Computed values

crystal & space group & functional & n_max − n_min & refr. index \\
\hline
V2SrO5 & Pmmn & HSE06, on the structure from r2SCAN+U, of the electrons alone, at long wavelengths & 0.090 & 1.939 \\